{"compound": "Ta/Al(111) (single adatom, 3% biaxial tensile strain)", "method": "RPBE", "remark": "the same calculation in r2SCAN+rVV10 missed its lab check on metal adatoms", "ΔE_ads from the free atom (negative = exothermic) [eV]": -4.438}
{"compound": "zirconium carbide (ZrC)", "space_group": "No. 225", "system": "vacancy-assisted gold migration, on the Zr sublattice, in a pair with one Zr vacancy", "method": "RPBE on r2SCAN geometries", "remark": "not checked against measurements", "Eb(solute–vacancy), with Eb > 0 for attraction [eV]": 3.47}
{"compound": "amorphous ternary oxide containing indium and zinc in a mole ratio of 1 to 2", "system": "O atom (neighbours Zn at 1.97 Å (which has 4 O), Zn at 2.05 Å (4 O), Zn at 2.07 Å (5 O), In at 2.10 Å (6 O)), no defects, quench #5, broadening = 1 eV, energy calibrated to expt. ZnO peak", "method": "LAK with a full core hole on r2SCAN geometries", "remark": "not checked against measurements; a learned potential made the glass", "X-ray absorption cross-section σ at O K-edge peak 1 of 3 [Mb]": 1.07, "peak absorption cross section at the oxygen K edge (2nd peak out of 3) [Mb]": 0.76, "O K-edge absorption cross section at the 3rd of 3 peaks [Mb]": 0.37}
{"compound": "hydroxylated (-111) face of monoclinic-phase HfO₂ bearing 2.3 terminal and 2.3 bridging OH groups per square nanometer", "system": "C atom (bonded to H and C, and to O of the surface) of intact adsorbed C2H2, surface coverage 0.76 nm⁻²", "method": "HSE06 ΔSCF on r2SCAN+rVV10 geometries", "remark": "not checked against measurements; a bond of the surface opens", "shift in carbon 1s binding energy from that of carbon bonded to hydrogen and carbon in C₂H₂ vapor [eV]": -0.84}
{"compound": "polar o-ZrO₂ with 3.12% of the cations replaced by Zn and 1.56% of the O sites left vacant as compensation", "system": "-2% biaxially strained (001) film, disorder represented by a single Zr₃₁ZnO₆₃ SQS, concerted polarization flip, polar and spacer layers exchanging roles", "method": "r2SCAN+rVV10", "remark": "this method missed its lab check; real films switch at far lower fields", "intrinsic coercive field from the maximum slope of the switching path, forward [MV/cm]": 9.4, "Ec,int from the path's maximum slope, backward direction [MV/cm]": 7.6}
{"compound": "As_Ga near the pseudomorphic In₀.₅Ga₀.₅As/InP(001) heterointerface", "system": "5.2 Å from interface 1 on the In₀.₅Ga₀.₅As side, site with 4 As neighbors", "method": "hybrid DFT (HSE06)", "remark": "one site in one model; this method missed its lab check", "thermodynamic charge-state transition energy (+2/+1) from the valence band top of In₀.₅Ga₀.₅As [eV]": 0.19, "depth of the (+2/+1) level below the In₀.₅Ga₀.₅As conduction band minimum [eV]": 0.32, "thermodynamic charge-state transition energy (+2/+1) from the valence band top of InP [eV]": 0.66, "depth of the (+2/+1) level below the InP conduction band minimum [eV]": 0.67, "thermodynamic charge-state transition energy (+1/0) from the valence band top of In₀.₅Ga₀.₅As [eV]": 0.48, "depth of the (+1/0) level below the In₀.₅Ga₀.₅As conduction band minimum [eV]": 0.04}
{"compound": "free-standing α-Ga₂O₃(10-10) slab (corundum, R-3c) with 3 cation layers", "system": "clean slab, indexed to a 5.0 × 5.0 × 13.4 Å bulk cell", "method": "LDA on r2SCAN+rVV10 geometries", "remark": "not checked against measurements; the film left that phase as it relaxed, and what it became depends on the search", "slab energy in excess of the bulk crystal divided by the total area of both surfaces [J m⁻²]": 1.541, "ΔE vs. bulk β (C2/m) [meV per cation]": 1068.6, "absolute difference in E_vac between the top and bottom surfaces [eV]": 0.60}
{"compound": "amorphous phase of In-Ga-Zn-O with 4:1:1 cation stoichiometry", "system": "O atom (bonded to 3 In; 3.85 Å from the defect) at interstitial H (charge +1; as a hydroxyl; nearest metals Zn at 2.4 Å, Zn at 2.5 Å, In at 2.6 Å, Ga at 2.6 Å and Ga at 2.8 Å)", "method": "LAK on r2SCAN geometries", "remark": "such values missed their lab check; a learned potential made the glass", "NQCC C_Q for ¹⁷O [MHz]": 4.55}
{"compound": "organosilicate glass (SiCOH) with one methyl group to each Si (modelled as Si22C22O33H66)", "system": "one Cl2 molecule, at one cell's lowest site, centred 1.91 Å from the nearest atom of the undisturbed glass, closest contact Cl to H 2.68 Å, at rest", "method": "r2SCAN+rVV10", "remark": "the glass is a bond-switching model; for the intact gas, which may also react with the glass", "net molecular charge (Bader) [e]": -0.02, "guest molecule bond length [Å]": 1.993, "maximum atomic displacement of the glass [Å]": 1.53, "strain energy of the glass network [eV]": 0.09}
{"compound": "extra oxygen atom in an interstitial position near the SiO₂/SiC(11-20) boundary (4H polytype)", "system": "1.1 Å into the 4H-SiC from interface 2, bonded to 2 Si at charge 0, bonded to 2 Si at charge -2, Fermi level at the VBM of 4H-SiC, against O2 molecules", "method": "hybrid DFT (HSE06)", "remark": "one site in one model; its rebonding leaves an atom further out short of a bond; not converged with the cell's size; its depth differs with its charge; not checked against measurements", "formation energy of the defect with charge q = -2 [eV]": 4.56}
{"compound": "Al/Ir(111) (single adatom, 3% biaxial tensile strain)", "method": "r2SCAN+rVV10", "remark": "not checked against measurements; the program warned about an electronic state", "Ed (hopping, easiest direction) [eV]": 0.363}
{"compound": "Ge dangling bond with two Ge and one Si back-bond near the SiO₂/Si₀.₂₅Ge₀.₇₅(001) interface, the Si₀.₂₅Ge₀.₇₅ relaxed", "system": "0.5 Å into the Si0.25Ge0.75 from interface 2, total charge 0, reaction: Ge-H + HF → Ge-F + H2", "method": "HISS + transition-state theory with a kT/h prefactor", "remark": "one path at one site in one model; not checked against measurements", "log₁₀ of the forward reaction rate (s⁻¹) including zero-point energy at 125 °C": -8.8, "log₁₀ of the forward reaction rate (s⁻¹) including zero-point energy at 400 °C": 0.3}
{"compound": "Ta₃N₅ with an amorphous structure", "system": "reaction Ta-N + NH3 → Ta-NH2 + H-N of one molecule with one Ta-N bond, one representative bond of length 2.04 Å between the attacked Ta (bound to 6 N) and the departing N (bound to 4 Ta, at 99°, 112° and 127° to the bond)", "method": "r2SCAN+rVV10", "remark": "a learned potential made the glass; other bonds change too; the attacked bond doesn't fully break", "zero-point energy correction to the transition-state energy relative to the free gas and the empty glass [eV]": -0.01, "ZPE correction to the reaction energy (from the gas-phase molecule and pristine glass) [eV]": 0.12}
{"compound": "bare wurtzite ZnO(10-10) surface", "system": "N atom (in C2H6N; bonded to 2 C, and to 2 Zn of the surface) of the adsorbed product of the step Sn(NMe2)4 → Sn(NMe2)3* + NMe2*, surface coverage 0.75 nm⁻²", "method": "r2SCAN ΔSCF on r2SCAN+rVV10 geometries", "remark": "not checked against measurements; the product may have lower forms", "N 1s binding energy shift with respect to N bound to 2 C and one Sn in gas-phase TDMASn [eV]": -0.38, "ΔBE_initial(N 1s) vs. N bonded to 2 C and Sn in Sn(NMe2)4(g) [eV]": 0.92, "final-state contribution to the N 1s core-level shift vs. N bonded to 2 C and Sn in gas-phase Sn(NMe2)4 [eV]": -1.30}
{"compound": "potassium tantalate (KTaO₃)", "space_group": "No. 221", "system": "(100) cleavage, cubic perovskite, interplanar spacing 2.00 Å at the cleavage plane, asymmetric termination with K+O on one face and Ta+O on the other", "method": "DFT (r2SCAN)", "decohesion energy without relaxation at a separation of 0.15 Å beyond the equilibrium interplanar spacing [J m⁻²]": 0.160, "decohesion energy without relaxation at a separation of 0.3 Å beyond the equilibrium interplanar spacing [J m⁻²]": 0.511, "decohesion energy without relaxation at a separation of 0.45 Å beyond the equilibrium interplanar spacing [J m⁻²]": 0.928, "decohesion energy without relaxation at a separation of 0.6 Å beyond the equilibrium interplanar spacing [J m⁻²]": 1.349, "decohesion energy without relaxation at a separation of 0.8 Å beyond the equilibrium interplanar spacing [J m⁻²]": 1.866, "decohesion energy without relaxation at a separation of 1.05 Å beyond the equilibrium interplanar spacing [J m⁻²]": 2.412}
{"compound": "wurtzite aluminum nitride", "system": "germanium–germanium complex (Ge_Al–Ge_Al), charge +1, spin 1/2, about Cs symmetry, nucleus: Al with 4 N at 1.88 to 1.90 Å, 3.16 Å from the atom with the most spin, mean of 2 alike", "method": "hybrid DFT (HSE06)", "remark": "this charge is never the stable one", "²⁷Al CQ [MHz]": -2.20, "ηQ": 0.83, "site spin magnetisation (Voronoi-cell integration) [electrons]": 0.009, "l = 0 projected spin population in the atom's PAW sphere [electrons]": 0.001, "p contribution to the site's PAW-sphere spin magnetisation [electrons]": 0.002, "d contribution to the site's PAW-sphere spin magnetisation [electrons]": 0.002}